## TaSi2 [P6222], C40 structure, in tension along [10-10], other stresses relaxed
r2SCAN results
remark: not checked against measurements
engineering tensile strain at peak stress: 15 %

## trigonal hafnium disulfide [P3̄m1], 1T phase, [21̄1̄0] uniaxial tensile loading, remaining stresses relaxed to zero
rev-vdW-DF2 results
remark: not checked against measurements; in r2SCAN+rVV10 an instability sets in before the peak
engineering tensile strain at peak stress: 23.8 %

## hexagonal cobalt [P6₃/mmc], tensile loading in the [0001] direction, uniaxial stress state
PBEsol results
remark: not checked against measurements; in PBEsol an instability sets in before the peak
engineering tensile strain at peak stress: 25 %

## hexagonal indium nitride [P6₃mc], WZ, [21̄1̄0] tension, other σij = 0
r2SCAN results
remark: not checked against measurements
engineering tensile strain at peak stress: 18.7 %

## cubic hafnium nitride [Fm3̄m], tensile loading in the [111] direction, uniaxial stress state
r2SCAN results
remark: not checked against measurements; in r2SCAN an instability sets in before the peak
engineering tensile strain at peak stress: 42.5 %

## hexagonal indium phosphide [P6₃mc], WZ, [101̄0] tension, other σij = 0
RPBE results
remark: not checked against measurements
engineering tensile strain at peak stress: 16.4 %

## cubic niobium nitride [Fm3̄m], tensile loading in the [210] direction, uniaxial stress state
PBEsol results
remark: not checked against measurements; in r2SCAN the structure is unstable, or nearly so, even before it's strained; earlier instabilities weren't tested
engineering tensile strain at peak stress: 6.6 %